Simulation summary

Formula  Symmetry  System  Functional  Remark  Result
gas-phase DEA reaction SiH<sub>2</sub>Cl<sub>2</sub> + e⁻ → SiH<sub>2</sub>Cl + Cl⁻  -  -  PBE0-D3(BJ)//ωB97X-D3(BJ)  not checked against measurements  thermochemical onset at 0 K 1.10 eV
amorphous SiO2 with 4.1 F per nm²  -  reaction F* + MoCl5 → Cl* + MoFCl4, 1.45 nm² cell, gas at 10 Pa  transition-state theory on r²SCAN+rVV10  this method missed its lab check on sticking probabilities; one patch of a glass that a learned potential made; the slab has a lower form  lg(r<sub>net</sub> / s⁻¹) per site, competing pathways excluded, T = 150 °C -7.7; lg(r<sub>net</sub> / s⁻¹) per site, competing pathways excluded, T = 250 °C -6.5; lg(r<sub>net</sub> / s⁻¹) per site, competing pathways excluded, T = 350 °C -5.7; lg(r<sub>net</sub> / s⁻¹) per site, competing pathways excluded, T = 450 °C -5.0
N on O's site in amorphous Ga-Zn oxide (Ga:Zn = 1:5)  -  at an O site originally bonded to Ga at 1.87 Å, Zn at 2.02 Å, Zn at 2.03 Å, Zn at 2.12 Å  DD-PBE0  a learned potential made the glass; not checked against measurements, and a related check on crystals missed; one site in one model  V_O filling energy per ½N<sub>2</sub> (charge 0 vacant, -1 occupied, ε<sub>F</sub> at the CBM, negative if energy is released) -0.80 eV; V_O filling energy per ½N<sub>2</sub> (charge +2 vacant, -1 occupied, ε<sub>F</sub> at the CBM, negative if energy is released) -1.72 eV
gas-phase reaction NCl → N + Cl  -  -  PBE0-D3(BJ)  -  r(N-Cl), leaving ligand, reactant geometry 1.604 angstrom; total Wiberg-Mayer bond index to the leaving ligand 1.53; relaxed force constant of the cleaved bond, before cleavage 438 N/m; net charge on the dissociating ligand in the undissociated reactant from Bader analysis 0.20 e; non-ZPE-corrected dissociation energy to fragments in their unrelaxed geometries 299 kJ/mol
amorphous In-Ga-Zn oxide (In:Ga:Zn = 1:3:6)  -  Zn atom (bonded to 4 O; 2.58 Å from the defect) at an O vacancy (charge +2; the missing O was bonded to 1 In and 2 Zn; nearest metals In at 2.3 Å, Zn at 2.6 Å, Zn at 2.9 Å, Zn at 2.9 Å and Zn at 3.1 Å)  LAK on r²SCAN geometries  such values missed their lab check; a learned potential made the glass  ⁶⁷Zn C_Q 37.1 MHz
Si-terminated CoSi<sub>2</sub>(111) slab with adsorbed cyclo[CH(SiCl<sub>3</sub>)CHCHCHCH]  -  -  detailed balance with unit sticking on rev-vdW-DF2  this method missed its lab check on binding energies  log₁₀ of the desorption rate coefficient in s⁻¹ at 200 °C 10.4; log₁₀ of the desorption rate coefficient in s⁻¹ at 300 °C 11.6; log₁₀ of the desorption rate coefficient in s⁻¹ at 400 °C 12.5
bixbyite In<sub>2</sub>O<sub>3</sub>  -  Al<sub>In</sub>–H<sub>i</sub> pair, lowest-energy structure taken separately for each charge  HSE06  not checked against measurements  relaxation volume in charge state +1 with the Fermi level at the valence band maximum -8.0 Å3; defect relaxation volume in charge state +1 at E<sub>F</sub> = E<sub>CBM</sub> -2.1 Å3; minimum dE_f/dε over defect orientations for biaxial tensile strain in the (001) plane, q = +1, E<sub>F</sub> at the VBM 64 meV/%; upper bound over defect orientations of the formation energy change per unit tensile biaxial strain in the (001) plane, charge +1, Fermi level at VBM 118 meV/%; strain sensitivity of the defect formation energy under [110] uniaxial tensile stress, signed minimum over orientations (q = +1, Fermi level at VBM) 14 meV/%; formation energy change per unit tensile strain under [110] uniaxial stress, highest value over orientations, q = +1, E<sub>F</sub> at the valence band maximum 52 meV/%
isolated neutral Se–Sb diatomic system  -  lowest-energy state found, zero impact parameter, as a function of c.m. collision energy  scalar-relativistic LDA  not checked against measurements  minimum interatomic separation R<sub>min</sub> in a collision at 1000 eV 0.667 angstrom; minimum interatomic separation R<sub>min</sub> in a collision at 3000 eV 0.4715 angstrom
splitting of adsorbed CH<sub>2</sub>CHCCH into adsorbed CHCHCCH and one hydrogen adatom on the silicon-terminated (10-11) plane of hexagonal MoSi<sub>2</sub>  -  -  rev-vdW-DF2  not checked against measurements  reaction energy E<sub>rxn</sub>, non-interacting separate adsorbates 0.11 eV
InGaZnO4  P2/m  Al on Ga's site next to a vacancy of Zn, Ga and Zn ordered in rows, charge -1, spin 1/2, about C1 symmetry, nucleus: O with 1 Ga at 1.90 Å and 1 Zn at 1.99 Å, with the most spin  DD-PBE0 on HSE06 geometries  this charge is never the stable one  a<sub>iso</sub>(¹⁷O) -47.4 MHz; b(¹⁷O) in A∥ = a + 2b -127 MHz; C<sub>Q</sub>(¹⁷O) -13.7 MHz; site spin magnetisation (Voronoi-cell integration) 0.851 electrons
wurtzite AlN with Hf replacing Al at the 180° domain wall on (10-10)  -  zigzag inversion domain boundary IDB*, +2% biaxial strain in the basal plane, charge state +1, one defect per 93 Å² of wall area, wall kept planar as it moves  r²SCAN+rVV10  not checked against measurements  activation energy for motion of an equal area of pristine domain wall 2.525 eV
InAs (F-43m) with Te on 3.7% of the As sites (6.6×10²⁰ cm⁻³)  -  periodic array of neutral dopants, at the undoped r2SCAN+rVV10 lattice, no spin-orbit coupling  TASK on r²SCAN geometries  the same calculation in HSE06 missed its lab check  theoretical electron-induced band gap change in the pristine host (jellium model, equal carrier density) -0.023 eV
clean TiN(100) surface  -  reaction [C2H3O2]* + Ru(PhEt)(Et-chd) → [C2H3O2]Ru(PhEt)* + Et-chd (Ru(PhEt)(Et-chd) = (1-ethyl-1,4-cyclohexadiene)(ethylbenzene)ruthenium) at a full inhibitor layer of acetic acid (bound by AcOH → C2H3O2* + ½ H2; 5.6 per nm²), A = 1.78 nm² per cell  r²SCAN+rVV10  not checked against measurements; from a constrained structure, not a true saddle  energy of the transition state with respect to the separated reactants 4.60 eV
reaction Si<sub>2</sub>H<sub>3</sub>⁺(g) → SiHSiH(g) + H⁺(g)  -  parent molecule: disilenyl radical  ωB97M-V//ωB97X-D3(BJ)  not checked against measurements  ΔE of dissociation at 0 K 8.16 eV
benzaldehyde adsorbed on bare Cu2O(111)  -  coverage 0.81 × 10¹⁴ cm⁻², molecular state  ωB97M-V//r²SCAN+rVV10  -  adsorption energy, negative when adsorption is favourable -1.32 eV
dissociation of adsorbed CCC(CH<sub>3</sub>)CO into adsorbed CCC(CH<sub>2</sub>)CO and H on Ru(10-15)  -  -  optB88-vdW//rev-vdW-DF2  not checked against measurements  reaction energy E<sub>rxn</sub>, non-interacting separate adsorbates 0.03 eV